compound & space group & system & method & remark & C 1s XPS chemical shift vs. C on the Al site (q = +1) [eV] & final-state contribution to the C 1s core-level shift relative to C on the Al site in charge state +1 [eV] \\
\hline
α-Al2O3 & R-3c & C on O's site next to N on O's site, charge -1, atom: C with 1 N at 1.85 Å and 4 Al at 1.90 to 2.08 Å, part of the defect & r2SCAN ΔSCF & such values missed their lab check; less sure, as charge may have moved towards the hole & -10.74 & -0.70 \\